Q: What does r2SCAN meta-GGA give for ZnCo₂Ti (P4/mmm, no. 123)?
A: The average Bader volume of Ti is 9.3 Å^3, the average Bader volume of Co is 14.1 Å^3 and the average Bader volume of Zn is 12.2 Å^3.

Task: estimate the HSE06 hybrid DFT result for Sr₁₀O₂₅P₆ (P3, no. 143).
Answer: calculated bandgap energy 4.3 eV

Q: What does r2SCAN meta-GGA give for ErPdTl (P-62m)?
A: The interband contribution to ε_2 at 3 eV is 17 and the interband contribution to ε_2 at 5 eV is 6.5.

Task: estimate the r2SCAN+rVV10 result for K3Ac2BiSe6 (C2/m).
Answer: mean atomic volume 33 Å3/atom